| formula | symmetry | method | formation energy [eV/atom] |
|---|---|---|---|
| NiMnCaP2 | I-4m2 | DFT-PBEsol | -0.87 |